Computed values

RbNa2Li3P2 (space group R-3m) by PBEsol+D3 => average electron effective mass 0.16 m0